DFT results

Q: What does LAK on r²SCAN geometries give for a Zn atom (bonded to 4 O at 1.89 to 2.05 Å) in low-density a-InGaZnO4 (ρ = 4.75 g/cm³) (undefected host, quenched structure no. 1) (remark: such values missed their lab check; a learned potential made the glass)?
A: The ⁶⁷Zn C_Q is 24.5 MHz.